Simulation summary

Compound, Space group, System, Method, Result
K2Mg2TeO6, C2/m, -, r²SCAN with independent particles and HSE06's gap, ε_∞ (IPA) 2.83; Abbe coefficient 50.5; variation of the optical absorption onset with polarisation 0.14 eV; maximum theoretical power conversion efficiency (PCE) of a solar absorber layer 500 nm thick 0.0 %; abs. coeff. (589 nm) 0.00 per μm
InAlO3, P63/mmc, -, r²SCAN+rVV10 with independent particles and G0W0's gap, ε_∞ (IPA) 3.26
Ge3As2Te6, R-3m, -, r²SCAN with independent particles and optB86b-vdW's gap, ε_∞ (IPA) 76.85; variation of the optical absorption onset with polarisation 0.19 eV
trigonal BaGaGeH, "P3m1, no. 156", -, r²SCAN+rVV10 with independent particles and HSE06's gap, ε_∞ (IPA) 13.91; variation of the optical absorption onset with polarisation 0.57 eV; maximum theoretical power conversion efficiency (PCE) of a solar absorber layer 30 nm thick 15.2 %; abs. coeff. (589 nm) 23.94 per μm
monoclinic As2I2Sb2Se5, "C2, no. 5", "gap: HSE06, wavelength: 589, thickness: 500", r²SCAN+rVV10 with independent particles and HSE06's gap, ε_∞ (IPA) 9.94
Mg2NbN3, C2/m, -, "an independent-particle absorption spectrum (r²SCAN, shifted to HSE06's gap)", ε_∞ (IPA) 7.99; variation of the optical absorption onset with polarisation 0.29 eV; computed offset of the absorption edge above E_g 1.00 eV
HgSnF6, R-3, -, r²SCAN with independent particles and HSE06's gap, ε_∞ (IPA) 2.37; Abbe coefficient 51.0; variation of the optical absorption onset with polarisation 0.07 eV; abs. coeff. (589 nm) 0.00 per μm
rhombohedral As2BeNa4, "R-3m, no. 166", -, "an independent-particle absorption spectrum (r²SCAN, shifted to HSE06's gap)", ε_∞ (IPA) 5.53; variation of the optical absorption onset with polarisation 0.41 eV; computed offset of the absorption edge above E_g 0.83 eV
K2SiAs2, Ibam, -, "an independent-particle absorption spectrum (r²SCAN+rVV10, shifted to HSE06's gap)", ε_∞ (IPA) 6.05; variation of the optical absorption onset with polarisation 0.38 eV; computed offset of the absorption edge above E_g 0.44 eV
tetragonal Ba2S4Zr, "I4/mmm, no. 139", -, r²SCAN+rVV10 with independent particles and HSE06's gap, ε_∞ (IPA) 6.37; variation of the optical absorption onset with polarisation 0.92 eV; maximum theoretical power conversion efficiency (PCE) of a solar absorber layer 500 nm thick 19.0 %; abs. coeff. (589 nm) 0.93 per μm
KLiSiAs2, I-4m2, -, r²SCAN with independent particles and r²SCAN's gap, ε_∞ (IPA) 9.80; variation of the optical absorption onset with polarisation 0.37 eV
tetragonal Br2Cl2Te, "I-42m, no. 121", -, r²SCAN+rVV10 with independent particles and HSE06's gap, ε_∞ (IPA) 4.86; Abbe coefficient 10.7; variation of the optical absorption onset with polarisation 0.00 eV; abs. coeff. (589 nm) 0.00 per μm
wurtzite-stannite copper zinc silicon sulfide, -, -, r²SCAN with independent particles and HSE06's gap, ε_∞ (IPA) 6.21; variation of the optical absorption onset with polarisation 0.24 eV; maximum theoretical power conversion efficiency (PCE) of a solar absorber layer 500 nm thick 5.8 %; abs. coeff. (589 nm) 0.00 per μm
tetragonal CaGeMg, "P4/nmm, no. 129", -, r²SCAN with independent particles and G0W0's gap, ε_∞ (IPA) 14.08; variation of the optical absorption onset with polarisation 0.75 eV
tetragonal Cs2O8OsW, "I-42m, no. 121", "gap: HSE06, wavelength: 589, thickness: 500", r²SCAN with independent particles and HSE06's gap, ε_∞ (IPA) 3.56
Rb7NaZn2O6, P-1, -, r²SCAN+rVV10 with independent particles and HSE06's gap, ε_∞ (IPA) 3.07; Abbe coefficient 19.5; variation of the optical absorption onset with polarisation 0.69 eV; maximum theoretical power conversion efficiency (PCE) of a solar absorber layer 500 nm thick 2.5 %; abs. coeff. (589 nm) 0.00 per μm